Relaxed structures from a DFT study of an O vacancy near the interface of HfO2/SiO2 on Si(110)

They can include metastable forms and reference structures, such as a clean host or a free molecule. Learned potentials proposed many of the starting structures, and made any amorphous part.

A periodic cell (H4Hf34O129Si122), relaxed in HSE06:
289
Lattice="10.8885 0 0 0 11.549 0 -0.6497 0.8591 35.8661" pbc="T T T"
Si 2.391 5.839 0.184
Si 6.757 3.953 0.34
Si 8.008 6.002 0.255
Si 1.18 7.898 0.331
Si 6.697 7.971 0.27
Si 2.534 9.859 0.251
Si 7.898 10.027 0.353
Si 6.497 0.369 0.538
Si 8.098 2.042 0.532
Si 2.578 2.121 0.48
Si 1.103 3.927 0.55
Si 1.219 0.214 0.568
Si 3.921 5.95 2.083
Si 5.295 7.897 2.188
Si 3.884 9.79 2.218
Si 5.35 4.059 2.265
Si 9.33 5.97 2.251
Si 10.717 7.905 2.285
Si 9.322 9.839 2.275
Si 5.175 0.195 2.408
Si 9.427 2.092 2.429
Si 3.929 2.169 2.379
Si 10.685 4.047 2.449
Si 10.749 0.161 2.451
Si 2.585 5.974 4.11
Si 6.635 0.172 4.244
Si 6.654 4.061 4.217
Si 8.002 5.983 4.189
Si 1.184 7.879 4.206
Si 6.61 7.878 4.16
Si 2.561 9.782 4.187
Si 7.985 9.793 4.211
Si 1.242 0.173 4.296
Si 2.535 2.147 4.262
Si 7.974 2.108 4.259
Si 1.201 4.079 4.304
Si 5.272 0.184 6.145
Si 10.714 0.179 6.149
Si 3.929 2.122 6.145
Si 5.278 4.05 6.122
Si 3.907 5.965 6.087
Si 9.353 5.974 6.118
Si 5.274 7.876 6.095
Si 10.733 7.879 6.142
Si 3.93 9.797 6.113
Si 9.354 9.796 6.138
Si 9.362 2.116 6.168
Si 10.716 4.055 6.212
Si 6.632 4.036 8.044
Si 7.984 5.967 8.021
Si 6.607 7.874 8.026
Si 2.576 9.804 8.045
Si 1.223 11.727 8.014
Si 2.567 2.116 8.057
Si 7.995 2.115 8.089
Si 1.205 4.034 8.128
Si 2.571 5.95 8.055
Si 1.221 7.887 8.051
Si 7.97 9.794 8.056
Si 6.627 11.737 8.061
Si 9.415 5.976 9.876
Si 5.246 7.871 9.949
Si 10.697 11.709 9.853
Si 3.886 2.122 10.003
Si 9.4 2.101 9.991
Si 5.299 4.013 9.983
Si 3.912 5.919 10.014
Si -0.145 7.901 9.957
Si 3.905 9.806 10.003
Si 9.348 9.802 9.964
Si 5.254 11.736 9.967
Si -0.163 4.051 10.057
Si 1.128 11.706 11.734
Si 2.368 2.146 11.83
Si 6.85 4.006 11.773
Si 8.083 5.981 11.757
Si 6.711 7.864 11.773
Si 8.08 2.029 11.933
Si 1.237 7.845 11.863
Si 2.518 9.813 11.932
Si 8.023 9.819 11.921
Si 6.633 11.742 11.855
Si 2.549 5.926 11.97
Si 1.036 4.055 12.108
Si 5.368 4.072 13.496
Si 5.125 0.38 13.628
Si 3.836 2.31 13.577
Si 5.417 7.985 13.688
Si 4.074 9.856 13.716
Si -0.128 11.703 13.677
Si 4.085 5.989 13.775
Si 9.27 5.988 13.756
Si -0.101 7.785 13.761
Si 9.473 9.685 13.82
Si 9.225 1.885 14.026
Si 10.411 3.978 14.09
O 1.213 0.355 14.662
H 8.272 6.185 14.845
H 5.849 0.594 14.882
O 6.346 8.354 14.994
O 3.277 2.775 15.086
O 5.625 3.936 15.16
O 0.759 7.846 15.189
O 8.284 1.461 15.325
O 3.508 5.462 15.254
O 8.761 9.295 15.265
O 3.746 9.523 15.311
O 0.134 4.187 15.626
Si 4.101 4.017 15.809
Si 7.298 9.225 15.966
O 6.924 10.796 16.146
Si 1.304 11.574 16.228
O 0.421 10.227 16.388
Si 7.722 0.603 16.603
Si 0.822 8.669 16.567
Si 3.396 9.809 16.841
O 2.771 11.301 16.828
O 0.718 1.226 17.07
Si -0.233 4.487 17.158
O 2.303 8.668 17.226
O 9.261 5.317 17.333
O 4.037 3.896 17.386
O 7.209 8.502 17.397
O 6.714 1.492 17.486
O 8.95 11.676 17.556
O -0.197 8.11 17.66
O 0.925 5.339 17.878
O 4.487 9.787 18.03
O 10.471 3.159 18.06
Si 0.642 2.014 18.453
Si 8.553 5.771 18.694
O 6.971 5.981 18.702
Si 6.138 1.546 19.05
O 2.062 2.433 19.115
Si 10.507 8.006 19.245
O 6.196 3.236 19.341
Hf 3.951 3.722 19.337
O 9.012 7.279 19.251
Hf 6.868 8.114 19.273
Hf 9.283 11.26 19.424
Si 1.266 5.511 19.464
O 2.836 5.384 19.627
Si 4.285 9.446 19.615
O 0.081 1.058 19.677
O 4.644 7.832 19.687
O 8.007 9.716 19.79
O 7.461 0.78 19.913
O 0.701 6.999 19.892
O 8.838 4.805 19.98
O -0.363 9.439 20.009
O 2.985 10.053 20.306
O 0.516 4.444 20.418
O 5.655 9.863 20.396
Hf 6.874 4.613 20.688
O 4.947 4.995 20.71
O 6.732 6.844 21.038
Hf 1.81 1.47 21.133
O 3.436 2.76 21.086
Hf 4.534 6.791 21.533
Hf 7.073 10.854 21.457
O 9.151 11.361 21.512
Hf 10.081 4.748 21.865
O 6.419 3.051 22.032
O 0.804 11.245 22.001
O 9.596 7.45 22.083
O 3.07 8.057 22.086
Hf 10.038 9.467 22.189
O 3.232 12.073 22.231
Hf 2.509 10.049 22.29
Hf 4.7 2.074 22.419
O 8.043 5.07 22.495
O 7.858 9.264 22.51
O 5.743 11.822 22.613
O 9.511 2.971 22.68
O 1.084 2.227 22.788
O 3.346 5.683 22.85
Hf 7.778 7.184 22.797
O 0.501 5.583 22.98
O 0.936 8.83 23.02
Hf 10.177 0.933 23.193
O 5.657 7.449 23.177
Hf 1.755 7.006 23.48
Hf 7.653 2.977 23.677
O 8.27 1.092 23.838
O 3.654 3.062 23.835
O 3.809 9.974 23.908
O 9.798 10.545 23.866
O 5.911 4.771 24.468
O 5.899 1.912 24.579
Hf 3.953 4.972 24.614
Hf 5.026 11.551 24.611
Hf 4.926 8.455 24.734
O 6.357 10.039 24.696
Hf 1.925 2.342 24.792
O 8.319 6.774 24.762
O 3.329 7.15 24.889
O 0.218 1.179 24.988
O 3.2 0.805 25.287
O 2.042 4.326 25.373
O 0.688 6.792 25.379
Hf 8.347 10.461 25.422
O 7.876 3.508 25.614
Hf 7.124 5.458 26.009
O 9.821 9.203 26.005
O 5.847 7.087 26.097
Hf 9.807 7.316 26.116
O 8.912 11.981 26.438
Hf 6.35 2.356 26.639
O 5.415 11.844 26.628
O 3.846 5.481 26.743
O 4.561 9.28 26.695
O 1.6 2.028 26.907
Hf 1.707 5.715 26.903
Hf -0.081 12.06 27.025
O 7.438 9.738 27.089
O 4.357 2.572 27.193
O 8.587 6.119 27.319
Hf 3.262 0.784 27.412
O 6.166 4.297 27.355
O 1.722 10.834 27.391
O 0.118 4.636 27.61
Hf 4.46 7.381 27.57
O 2.458 7.6 27.674
O -0.07 7.341 27.96
Hf 5.843 10.207 27.983
Hf 1.087 9.048 28.286
Hf 4.384 4.199 28.435
O -0.432 1.727 28.469
O 6.836 1.837 28.451
O 2.436 4.536 28.527
O 10.348 10.426 28.479
Hf 1.013 3.026 28.729
Hf 9.742 5.664 28.991
O 5.434 8.516 29.016
O 4.328 11.447 28.984
O 4.89 6.066 29.1
O 2.616 1.792 29.27
O 7.959 11.37 29.471
O 8.211 4.667 29.773
Si 9.389 10.653 29.774
Si 7.29 1.253 29.871
O 1.668 8.967 30.107
O 0.151 4.336 30.151
O 4.638 3.299 30.331
O 8.933 9.229 30.292
Hf 4.087 1.132 30.582
O 8.337 2.216 30.607
O 9.72 6.839 30.581
Hf 5.344 7.197 30.719
O 6.028 0.957 30.824
O 10.261 11.472 30.848
Si 8.142 3.753 31.092
O 7.196 7.473 31.201
Si 8.736 7.934 31.213
O 3.938 8.375 31.366
Si 2.347 8.463 31.505
O 0.368 2.289 31.605
Si 0.015 3.877 31.716
Si 5.157 4.023 31.738
O 4.796 5.569 31.765
O 6.754 3.873 31.892
O 1.756 7.011 31.909
Si -0.294 0.874 32.094
O 9.359 4.084 32.131
O 3.275 11.738 32.1
O 1.074 4.628 32.673
O 9.08 8.396 32.723
O 1.978 9.476 32.692
O 4.404 3.061 32.827
O 9.243 1.115 32.936
O 0.816 11.742 33.022
Si 2.245 11.009 33.116
Si 1.259 6.169 33.185
O -0.209 6.598 33.673
Si 9.583 7.697 34.069
Si 8.962 1.141 34.518
Si 4.346 3.034 34.459
O 2.249 6.391 34.469
O 2.697 10.964 34.681
O 8.376 6.938 34.829
O 8.159 2.483 34.95
O 2.806 3.049 34.941
O 5.113 4.386 34.944
H 5.146 8.814 34.944
O 8.178 11.323 34.916
O 5.033 1.673 35.014
O -0.62 8.821 35.005
O -0.489 1.226 35.206
H -0.491 4.615 35.277

A periodic cell (H8Hf68O259Si244, charge +2), relaxed in HSE06:
579
Lattice="10.8885 11.549 0 -10.8885 11.549 0 -0.6497 0.8591 35.8661" pbc="T T T"
Si 2.39 5.825 0.216
Si 2.375 17.415 0.204
Si -2.892 5.991 0.332
Si 1.173 7.884 0.34
Si -4.19 7.973 0.288
Si 6.688 7.985 0.291
Si 2.539 9.845 0.287
Si -8.384 9.866 0.261
Si -2.992 10.031 0.349
Si -2.887 17.565 0.262
Si 1.147 19.464 0.348
Si 7.885 10.046 0.371
Si -4.131 15.509 0.35
Si 6.739 15.511 0.383
Si 6.481 11.936 0.54
Si -2.786 13.596 0.525
Si -8.317 13.676 0.513
Si 2.575 13.684 0.478
Si 1.089 3.926 0.591
Si -9.684 11.776 0.59
Si 1.23 11.765 0.577
Si -4.391 11.922 0.554
Si 8.088 13.603 0.558
Si 1.098 15.493 0.557
Si 3.921 5.957 2.111
Si 3.906 17.519 2.107
Si -5.603 7.913 2.205
Si 5.29 7.908 2.215
Si -7.019 9.805 2.227
Si -1.574 5.983 2.314
Si -0.181 7.914 2.297
Si 3.874 9.797 2.258
Si -1.566 9.855 2.277
Si -5.539 15.616 2.283
Si 5.323 15.618 2.298
Si -1.571 17.529 2.268
Si -0.197 19.472 2.307
Si -1.588 21.409 2.306
Si -5.719 11.754 2.424
Si 5.16 11.759 2.42
Si -1.461 13.649 2.431
Si -6.963 13.727 2.408
Si 3.906 13.728 2.399
Si -0.155 0.179 2.483
Si -1.482 2.105 2.462
Si -0.221 4.058 2.486
Si -0.13 11.722 2.465
Si -0.208 15.61 2.462
Si 2.577 5.991 4.135
Si 2.568 17.546 4.136
Si -2.912 6.004 4.237
Si -4.296 7.905 4.184
Si 1.173 7.894 4.221
Si 6.604 7.896 4.19
Si -8.345 9.805 4.207
Si -2.91 9.813 4.215
Si 2.549 9.798 4.224
Si 7.969 9.818 4.248
Si -4.242 15.624 4.239
Si -2.895 17.548 4.214
Si 1.165 19.45 4.228
Si 1.19 4.096 4.331
Si -9.666 11.743 4.34
Si -4.263 11.738 4.26
Si 1.231 11.739 4.322
Si 6.612 11.74 4.27
Si -8.365 13.713 4.293
Si -2.919 13.672 4.268
Si 2.521 13.712 4.292
Si 7.951 13.676 4.29
Si 1.189 15.646 4.324
Si 6.63 15.629 4.253
Si 3.901 5.988 6.113
Si -5.64 7.908 6.118
Si 5.269 7.898 6.126
Si -6.984 9.831 6.143
Si -1.549 9.817 6.147
Si 3.918 9.817 6.149
Si -5.622 15.619 6.146
Si -1.546 17.545 6.149
Si 3.89 17.541 6.117
Si -1.545 2.14 6.196
Si -0.192 4.08 6.233
Si -1.558 5.998 6.158
Si -0.172 7.899 6.155
Si -0.19 11.75 6.168
Si -5.633 11.759 6.157
Si 5.256 11.754 6.18
Si 10.699 11.754 6.212
Si -6.978 13.694 6.182
Si -1.54 13.687 6.187
Si 3.912 13.693 6.184
Si -0.185 15.624 6.234
Si 5.258 15.622 6.163
Si -0.173 19.456 6.171
Si -1.551 21.373 6.18
Si 1.207 11.753 8.032
Si 1.184 4.069 8.145
Si -2.939 6.001 8.054
Si 2.56 5.978 8.08
Si -4.315 7.91 8.051
Si 1.205 7.911 8.061
Si 6.603 7.903 8.058
Si -8.337 9.848 8.086
Si -2.94 9.823 8.06
Si 2.559 9.83 8.076
Si 7.966 9.824 8.11
Si -9.7 11.763 8.107
Si -4.279 11.769 8.068
Si 6.613 11.761 8.101
Si -8.346 13.696 8.1
Si -2.911 13.695 8.111
Si 2.552 13.69 8.103
Si 7.976 13.689 8.115
Si -4.273 15.614 8.071
Si 6.611 15.613 8.092
Si -2.913 17.542 8.058
Si 2.546 17.534 8.083
Si 1.202 19.474 8.083
Si 1.191 15.613 8.153
Si -1.522 6.017 9.913
Si -0.214 11.748 9.86
Si -1.484 17.564 9.922
Si -1.513 2.142 10.017
Si 3.9 5.95 10.045
Si -5.692 7.913 9.97
Si -0.174 7.928 9.954
Si 5.235 7.904 9.975
Si -1.561 9.832 9.963
Si 3.886 9.834 10.038
Si -5.649 11.778 9.975
Si 5.243 11.756 10.016
Si -7.03 13.7 10.047
Si -1.497 13.694 10.012
Si -5.607 15.588 10.013
Si 5.26 15.607 10.027
Si 3.876 17.504 10.048
Si -0.148 19.484 10.003
Si -1.549 21.383 10.036
Si -0.201 23.298 9.995
Si -0.2 4.096 10.057
Si -7.017 9.86 10.052
Si 3.877 13.697 10.056
Si -0.169 15.635 10.085
Si 1.11 11.758 11.732
Si -2.865 6.041 11.796
Si -4.256 7.908 11.805
Si 1.212 7.883 11.85
Si 6.677 7.906 11.816
Si -4.229 11.809 11.827
Si -4.04 15.589 11.791
Si -2.826 17.571 11.8
Si -2.91 9.844 11.901
Si -9.805 11.755 11.939
Si 6.637 11.763 11.905
Si -8.547 13.738 11.894
Si 2.385 13.723 11.909
Si 7.995 13.665 11.91
Si 6.763 15.631 11.851
Si 1.247 19.42 11.908
Si 2.525 5.965 11.993
Si 8.035 9.83 12.013
Si -8.394 9.867 12.011
Si 2.479 9.856 11.954
Si -2.777 13.631 11.982
Si 2.543 17.491 12.028
Si 1.008 4.098 12.085
Si 1.031 15.623 12.139
Si -5.511 15.689 13.514
Si -5.733 12.024 13.575
Si -7.047 13.935 13.606
Si -0.116 7.836 13.74
Si -5.562 8.014 13.729
Si 5.34 8.042 13.705
Si -0.153 11.7 13.662
Si 5.117 11.945 13.672
Si 3.825 13.886 13.707
Si 5.343 15.655 13.655
Si 4.056 6.028 13.808
Si -1.65 6.058 13.773
Si -1.46 9.72 13.775
Si 4.001 9.916 13.765
Si -6.796 9.968 13.753
Si -1.631 17.542 13.796
Si -0.061 19.293 13.813
Si 4.028 17.547 13.89
Si -1.39 21.204 13.942
Si -0.28 23.362 13.865
Si -1.796 2.014 13.981
Si -0.486 4.062 14.037
Si -1.654 13.462 14.114
Si -0.44 15.556 14.143
O 1.234 11.707 14.619
H -5.005 12.3 14.815
H -2.607 6.231 14.903
H -2.611 17.739 14.901
O -4.604 8.348 15.024
O 6.289 8.442 14.986
H 5.815 12.019 14.975
O 0.82 7.905 15.126
O -10.168 12.298 15.147
O -2.207 9.4 15.216
O 3.255 14.32 15.23
O -7.553 14.351 15.153
O -5.22 15.549 15.178
O 0.845 19.167 15.234
O 3.522 5.493 15.305
O 8.073 13.143 15.27
O 5.577 15.51 15.339
O -2.107 20.657 15.346
O 3.716 9.732 15.394
O -7.068 9.866 15.384
O -2.652 13.048 15.392
O 3.458 17.021 15.386
O 0.276 4.346 15.498
O 0.279 15.828 15.637
Si -6.733 15.611 15.839
Si -3.654 9.288 15.919
Si 7.31 9.113 16.017
Si 4.042 15.58 15.965
O -4.114 10.839 16.106
O 0.459 21.557 16.131
Si 1.172 11.529 16.207
O 7.156 10.725 16.268
Si 0.837 8.648 16.545
O 0.312 10.18 16.465
Si -9.862 11.464 16.468
Si 7.425 12.281 16.46
Si 0.978 20.083 16.539
Si -3.294 12.16 16.605
O 0.441 12.819 16.786
Si 3.338 9.915 16.932
Si -7.482 10.021 16.907
O 2.569 11.349 16.998
O -8.339 11.405 16.958
Si -0.07 4.434 17.053
O 2.3 8.7 17.247
Si -0.044 16.159 17.167
O 2.452 20.264 17.182
O -1.518 5.128 17.338
O 7.076 8.308 17.385
O -3.642 8.567 17.353
O 6.189 12.876 17.38
O -6.749 15.501 17.431
O -1.37 17.082 17.355
O -0.192 2.932 17.628
O -0.161 7.937 17.573
O -2.131 11.592 17.575
O -4.281 13.034 17.578
O 3.898 15.468 17.567
O -0.009 19.689 17.742
O -10.647 11.979 17.826
O 8.461 12.553 17.832
O 1.035 5.209 17.931
O 1.152 17.02 17.886
O -0.332 14.826 18.049
O 4.458 9.94 18.094
O -6.377 10.11 18.086
Si 0.445 13.435 18.259
O -3.892 5.82 18.549
Si 0.55 1.899 18.57
Si -2.309 5.596 18.642
Si 7.111 13.18 18.703
O -3.647 17.407 18.82
Si -2.063 17.378 18.764
O 1.908 13.717 18.915
O -8.834 13.801 19.01
O -1.908 7.152 19.117
Hf -4.016 7.89 19.125
Si -0.438 7.883 19.139
O 6.924 14.666 19.148
O 8.227 9.83 19.183
Si -4.246 13.363 19.171
Hf -7.083 15.328 19.344
O -1.805 18.958 19.325
Si -0.342 19.717 19.293
Hf -3.861 19.76 19.329
Hf -1.782 10.992 19.388
Hf 9.39 11.311 19.401
O -0.085 12.326 19.351
Hf 3.261 15.439 19.414
Si 1.441 17.428 19.446
Si 1.253 5.491 19.529
O -3.376 14.665 19.485
O 3.02 17.62 19.607
O 4.781 7.955 19.746
O -6.022 8.115 19.653
Si 4.486 9.579 19.687
Si -6.574 9.688 19.66
O 2.829 5.503 19.77
O -5.743 13.672 19.813
O 0.636 6.959 19.889
O -0.547 9.303 19.897
O -3.199 9.527 19.947
O -0.145 1.482 19.986
O -2.052 4.777 20.013
O -3.553 12.11 19.988
O 7.374 12.254 20.005
O -1.515 16.476 19.999
O -8.075 9.982 20.131
O 0.622 18.662 20.05
O -0.279 21.113 20.084
O 1.268 16.018 20.242
O 5.934 9.981 20.331
O 0.475 4.397 20.422
O 3.228 10.245 20.45
O 4.804 16.29 20.492
O -5.733 16.421 20.5
Hf -4.105 4.496 20.594
O 3.563 13.855 20.675
Hf -3.712 16.201 20.695
O -5.605 10.313 20.791
Hf 1.757 12.609 20.758
O -4.287 6.645 20.93
O -4.069 18.395 21.032
O -7.794 14.623 21.144
Hf -9.197 13.191 21.165
Hf 4.382 18.26 21.276
O -1.755 11.186 21.426
O 9.24 11.364 21.392
Hf 4.665 6.708 21.459
O 0.534 13.81 21.637
Hf -3.891 10.809 21.693
O 0.795 11.007 21.747
Hf 7.183 11.065 21.73
Hf -0.436 15.769 21.689
Hf -0.866 4.885 21.875
O -7.661 12.167 21.911
O 6.215 14.512 21.912
O 3.025 19.589 21.935
O -1.388 7.173 21.991
Hf -6.198 13.761 21.998
O 3.212 8.015 22.079
Hf -8.344 10.123 22.14
O -10.115 11.358 22.096
O -2.951 20.768 22.135
Hf -0.832 9.336 22.177
O -4.407 14.754 22.154
O -2.491 16.718 22.305
Hf -0.744 21.141 22.299
O -3.035 4.939 22.407
Hf 2.551 9.978 22.375
O 2.924 12.131 22.445
Hf 4.499 13.526 22.39
O -2.929 9.156 22.649
O 5.491 11.74 22.609
O -5.18 12.122 22.635
Hf -3.243 7.058 22.744
O 0.578 16.977 22.727
O 3.313 17.206 22.697
O -1.025 19.204 22.683
O -1.412 3.105 22.831
O 3.533 5.595 22.808
Hf -2.915 18.662 22.778
O 1.01 2.309 22.875
O 0.622 5.561 22.893
O 0.981 8.684 22.95
Hf -0.712 12.445 22.935
O -1.48 14.426 22.884
O -5.293 7.48 23.015
O 1.082 20.544 23.068
Hf -0.789 1.052 23.16
O 5.785 7.337 23.173
O 8.004 12.63 23.174
Hf 1.664 18.576 23.317
Hf 1.887 6.916 23.451
Hf 7.491 14.587 23.536
O -2.68 12.331 23.636
O -7.089 10.057 23.748
O 3.546 14.637 23.738
O -0.87 10.545 23.757
Hf -3.295 14.335 23.823
O -7.063 14.447 23.779
O -1.285 22.223 23.875
O 3.851 9.887 23.972
O 0.527 12.987 24.395
O 5.855 16.252 24.363
O -4.603 10.16 24.473
Hf -5.973 11.692 24.531
O -4.855 16.165 24.528
Hf 3.909 16.601 24.522
O -2.532 6.484 24.613
Hf -6.012 8.52 24.562
O 6.486 9.971 24.619
O 5.849 13.379 24.577
Hf -6.813 16.383 24.568
Hf 5.032 8.333 24.708
Hf 5.058 11.467 24.69
Hf -8.998 13.884 24.746
O 3.285 18.716 24.696
O -2.62 18.248 24.79
O 3.435 7.054 24.875
O -4.732 13.303 24.891
O 0.09 1.255 24.98
Hf 2.108 13.851 25.006
Hf -2.547 10.578 25.156
O -7.828 12.329 25.23
O 2.137 4.303 25.276
O 0.757 6.764 25.329
O 0.703 18.211 25.251
O 3.292 12.243 25.425
O 2.098 15.868 25.411
O -3.076 3.418 25.512
Hf 8.354 10.271 25.566
O -1.471 8.97 25.657
O -2.945 14.975 25.736
Hf -3.797 5.403 25.917
O -5.038 7.07 25.904
Hf -1.096 7.176 26.002
Hf -1.035 18.756 26.01
O -0.95 20.662 25.975
O -1.579 11.982 26.145
Hf -3.713 16.905 26.086
O -4.998 18.559 26.124
O 8.814 11.949 26.356
O -6.289 9.254 26.537
O -5.773 11.807 26.601
Hf 6.364 13.851 26.613
O 3.914 5.41 26.729
O 4.666 9.249 26.683
O 5.555 11.773 26.687
O 3.856 17.067 26.678
Hf 1.78 5.665 26.819
Hf -4.519 13.849 26.815
O -3.481 10.238 26.93
O -9.335 13.598 26.866
Hf 1.717 17.272 26.913
Hf -11.031 12.084 26.979
O 1.565 13.452 26.971
O -2.341 6.063 27.238
O 7.494 9.535 27.196
O 4.335 14.061 27.186
Hf -0.021 11.994 27.25
O -6.52 14.104 27.264
O 6.147 15.804 27.269
O -2.224 17.622 27.303
Hf -6.381 7.4 27.444
O -9.245 10.85 27.353
Hf -7.699 12.324 27.397
O 0.134 4.681 27.541
O 1.775 10.744 27.469
Hf 3.318 12.251 27.538
O -4.65 15.771 27.513
Hf 4.484 7.354 27.563
O 2.463 7.534 27.646
O 0.157 16.116 27.635
O 2.499 19.194 27.59
O 0.031 18.779 27.849
O -0.173 7.423 27.898
Hf -5.112 10.305 27.873
Hf 5.909 10.154 28.058
Hf 1.055 20.579 28.211
Hf 1.119 8.954 28.341
O -0.5 1.756 28.398
Hf 4.43 15.748 28.398
O -0.613 21.955 28.436
O 2.419 4.52 28.495
O -0.51 10.419 28.535
O -4.045 12.881 28.451
O 6.804 13.476 28.481
Hf -6.524 15.743 28.476
O 2.477 16.052 28.491
O -0.423 13.27 28.613
Hf 0.989 3.021 28.694
Hf 1.035 14.586 28.806
Hf -1.167 5.646 28.937
O -5.401 8.539 28.861
O -6.652 11.408 28.98
Hf -1.107 17.193 28.99
O 4.936 17.63 29.002
O 5.385 8.495 29.057
O 4.403 11.419 29.065
O -6.016 17.61 29.111
O -8.335 13.335 29.26
O 2.641 13.292 29.307
O 7.88 11.374 29.38
O -2.682 4.623 29.704
Si -1.573 22.195 29.731
O -2.806 11.209 29.835
O -2.623 16.18 29.759
Si 7.282 12.827 29.859
Si -1.321 10.611 29.952
Si -3.599 12.612 29.987
O 1.588 20.475 30.044
O 0.138 4.313 30.103
O 1.752 8.891 30.132
O 0.204 15.918 30.19
O -6.256 14.796 30.344
O 4.638 14.877 30.315
O -2.085 20.802 30.28
O -1.5 9.133 30.45
O -1.16 18.448 30.51
O -1.169 6.696 30.604
Hf -5.509 7.249 30.593
Hf -6.849 12.644 30.574
O -2.629 13.735 30.58
O 8.371 13.747 30.588
Hf 4.13 12.707 30.656
Hf 5.328 7.167 30.76
O -0.731 23.041 30.803
O -0.377 11.481 30.913
O -4.915 12.405 30.878
O 6.061 12.54 30.867
O -3.646 7.607 30.988
Si -2.731 3.742 31.052
Si -2.754 15.271 31.078
Si -2.079 7.859 31.23
O -6.976 8.382 31.193
O -3.694 18.948 31.199
Si -2.178 19.486 31.196
Si 2.331 19.997 31.428
O 3.978 8.366 31.483
O 0.342 2.271 31.581
Si 2.383 8.458 31.577
O 0.438 13.875 31.632
Si 0.017 3.867 31.682
Si 5.181 15.619 31.712
O 4.878 17.179 31.688
Si 0.033 15.448 31.754
Si -5.744 15.536 31.753
O -6.132 17.076 31.758
O -4.139 15.43 31.873
O 6.772 15.418 31.853
O 1.775 18.547 31.89
O 1.768 7.022 31.978
O -1.525 4.093 32.092
O -7.677 11.755 32.096
Si -11.243 12.416 32.066
O -1.53 15.593 32.114
O 3.355 11.748 32.173
Si -0.174 12.455 32.172
O 1.09 4.61 32.63
O 1.999 21.006 32.627
O 1.969 9.53 32.693
O 1.066 16.204 32.724
O -1.824 19.951 32.701
O -1.919 8.22 32.79
O 4.414 14.68 32.818
O -1.576 12.657 32.94
O 9.212 12.681 32.946
O -6.485 14.592 32.853
O -10.147 11.674 32.963
Si -8.699 10.988 33.093
Si 1.268 6.128 33.218
Si 2.317 11.025 33.188
O 0.931 11.845 33.152
Si 1.261 17.758 33.198
O -0.206 6.529 33.703
O -0.217 18.186 33.65
Si -1.313 7.605 34.131
Si -1.322 19.272 34.063
O 2.25 6.341 34.505
Si -1.93 12.687 34.518
Si 8.96 12.707 34.536
Si -6.553 14.582 34.487
Si 4.353 14.625 34.459
O 2.239 17.997 34.481
O 2.769 10.913 34.745
O -8.266 10.952 34.66
O -2.525 18.512 34.827
O -2.473 6.846 34.949
O -2.731 11.325 34.893
O 8.18 11.341 34.945
O -2.742 14.031 34.93
O 2.812 14.628 34.942
H -5.739 8.799 34.96
O -0.614 8.778 34.996
H 5.133 8.825 34.968
O -5.872 13.218 35.039
O 5.038 13.258 35.004
O 8.165 14.049 34.981
O -8.093 14.608 34.968
O -5.78 15.934 34.958
O 5.116 15.972 34.958
O -0.635 20.393 35.001
O -0.477 1.237 35.202
H -0.495 4.601 35.313
O -0.518 12.768 35.25
H -0.504 16.191 35.289
